Within r²SCAN+rVV10, ordered K<sub>0.5</sub>Li<sub>0.5</sub>YGeS<sub>3</sub> [P-1] is found to have a compression modulus of 24 GPa.